transition-state theory on rev-vdW-DF2//r2SCAN+rVV10 (no better than guessing on published processes) run on bare W(110) vs. amorphous Si3N4 (4.3 nm⁻² NH2, 4.3 nm⁻² NH), initial uptake of dichlorobis(cyclopentadienyl)hafnium after the inhibitor aniline (100 Pa; a full layer wherever it stays), precursor at 10 Pa (remark: this method missed its lab check on sticking probabilities; first steps on ideal surfaces, not a film's selectivity; one patch of a glass that a learned potential made; the reference surface relaxed to a lower form; the slab has a lower form; this approach missed its lab check on selectivity; uptake on W(110) may be too high) finished: orders of magnitude by which uptake on W(110) is faster than on Si3N4 at 150 °C = 6.8, orders of magnitude by which uptake on W(110) is faster than on Si3N4 at 250 °C = 5.2, orders of magnitude by which uptake on W(110) is faster than on Si3N4 at 350 °C = 4.4